{"compound": "Zr4PN3", "space_group": "Pm-3m, #221", "method": "DFT (PBEsol)", "theoretical VBM–CBM gap [eV]": 0.00}
{"compound": "Zn4Si", "space_group": "Im-3m", "method": "DFT (PBEsol)", "theoretical VBM–CBM gap [eV]": 0.00}
{"compound": "hafnium iron nickel silicide (HfFeNiSi2)", "space_group": "I-4m2, #119", "system": "uniaxial strain ∥ [001]: -2.4%", "method": "HSE06 hybrid DFT", "theoretical VBM–CBM gap [eV]": 0.00}
{"compound": "LaFClI", "space_group": "R3m", "system": "-0.75% biaxial strain in the (0001) plane", "method": "MGGAC", "theoretical VBM–CBM gap [eV]": 3.68}
{"compound": "intermetallic YbPdAg4", "space_group": "F-43m, #216", "method": "HSE06 hybrid DFT", "theoretical VBM–CBM gap [eV]": 0.00}
{"compound": "intermetallic BaCd2AuZn", "space_group": "I4mm, #107", "method": "HSE06 hybrid DFT", "theoretical VBM–CBM gap [eV]": 0.00}
{"compound": "Pb2BiSbSe5", "space_group": "Cm, #8", "system": "constrained to the Sn2BiSbSe5 lattice", "method": "DFT (PBEsol)", "theoretical VBM–CBM gap [eV]": 0.00}
{"compound": "BeBr2", "space_group": "Ibam", "method": "rev-vdW-DF2", "theoretical VBM–CBM gap [eV]": 5.12}